Simulation summary

Rb2Eu2SbAs (P4mm) by r2SCAN+rVV10 → ΔEf -0.94 eV/atom
Sr8AuAs5 (I-4) by r2SCAN+rVV10 → number of 5d electrons per gold atom in filled states 9.9, DOS-weighted average of E − E_VBM over occupied Au 5d states -4.15 eV, number of 4s electrons per arsenic atom in filled states 1.8, DOS-weighted average of E − E_VBM over occupied As 4s states -9.06 eV, number of 4p electrons per arsenic atom in filled states 4.9, DOS-weighted average of E − E_VBM over occupied As 4p states -0.97 eV
C12H8O14Sr2 (P-1) by r2SCAN+rVV10 → C45 -9.1 GPa, C46 3.1 GPa, C56 1.6 GPa
K3NpO4(OH)2 (Pccn) by r2SCAN shifted to the HSE06 gap+SOC → a-axis refractive index at 589 nm 1.74, n (E ∥ b, λ = 589 nm) 1.78, c-axis refractive index at 589 nm 1.68